| crystal | symmetry | system | functional | remark | result |
|---|---|---|---|---|---|
| tetragonal CoIr2W | I4/mmm, no. 139 | - | PBEsol | - | DOS within ~0.2 eV of EF 0.821 states/eV per atom; Fermi-surface average of vF 3.710 10⁵ m/s; spin polarisation near the Fermi level -11.02 %; largest local spin magnetic moment μ_spin 1.151 μB; total energy with respect to the Cmcm structure 66.51 meV per atom |
| tetragonal ZrAgNO | P4/mmm, no. 123 | pressurized to 10 GPa | PBEsol | - | DOS within ~0.2 eV of EF 0.216 states/eV per atom; Fermi-surface average of vF 6.698 10⁵ m/s |
| tetragonal MoCrV2 | P4/mmm, no. 123 | same cell size and shape as V2CrMn | LDA | - | DOS within ~0.2 eV of EF 0.610 states/eV per atom; Fermi-surface average of vF 6.824 10⁵ m/s; largest local spin magnetic moment μ_spin 0.000 μB |
| tetragonal Al2Ir2FeMnNb2 | P-4m2, no. 115 | - | HSE06 | doubtful: the cell isn't fully relaxed | DOS within ~0.2 eV of EF 0.200 states/eV per atom; spin polarisation near the Fermi level 35.75 %; largest local spin magnetic moment μ_spin 2.280 μB |
| D019 InTi3 | P6_3/mmc, no. 194 | - | SOGGA11 | - | DOS within ~0.2 eV of EF 1.063 states/eV per atom |
| Ti5Te4 | I4/m | - | LDA | - | DOS within ~0.2 eV of EF 0.708 states/eV per atom |
| ScPd2Ga4 | R-3m | - | TASK | - | DOS within ~0.2 eV of EF 0.296 states/eV per atom |
| tetragonal Hf3Te2 | I4/mmm, no. 139 | biaxially strained by +2.4% in the (001) plane | LDA | - | DOS within ~0.2 eV of EF 0.575 states/eV per atom |
| rhombohedral CuBaF6 | R-3m, no. 166 | - | r2SCAN | - | DOS within ~0.2 eV of EF 0.468 states/eV per atom; spin polarisation near the Fermi level 99.58 %; largest local spin magnetic moment μ_spin 0.609 μB |
| trigonal InLi6Ba2 | P-3m1, no. 164 | uniaxial strain ε = -1.5% along [0001] | PBEsol | doubtful: the k-mesh, or the interpolation on it, may be too coarse | DOS within ~0.2 eV of EF 0.647 states/eV per atom; E_strain 0.341 meV per atom; uniaxial normal stress (compression negative) -0.123 GPa |
| SnV2S5Te | P3m1 | on the lattice of SnMo2S5Te | HSE06+D3(BJ) | - | DOS within ~0.2 eV of EF 0.045 states/eV per atom; spin polarisation near the Fermi level 72.89 %; largest local spin magnetic moment μ_spin 1.349 μB |
| orthorhombic Al2NiIrCo4 | Cmmm, no. 65 | - | PBEsol | - | DOS within ~0.2 eV of EF 1.034 states/eV per atom; spin polarisation near the Fermi level -24.01 %; largest local spin magnetic moment μ_spin 0.583 μB |
| orthorhombic Ag3Pt5 | Amm2, no. 38 | biaxially strained by +1% in the (001) plane | r2SCAN | - | DOS within ~0.2 eV of EF 0.770 states/eV per atom; E_strain 2.990 meV per atom; ⟨σ∥⟩ (tension positive) 2.978 GPa |
| monoclinic Co2Sc2Mg3 | C2/m, no. 12 | - | r2SCAN | - | DOS within ~0.2 eV of EF 0.627 states/eV per atom |
| HfZrZn2Ga4 | I4/mmm | +0.5% biaxial strain in the (110) plane | BLYP | - | DOS within ~0.2 eV of EF 0.281 states/eV per atom |
| cubic AgPt4Eu | F-43m, no. 216 | - | HISS | not the ground state; doubtful | DOS within ~0.2 eV of EF 0.451 states/eV per atom |